Calculated properties

With DFT-PBE, we obtain for LiTiO$_{2}$ (space group I4$_{1}$/amd, no. 141) a density of states within about 0.2 eV of the Fermi level of 0.316 states/eV per atom.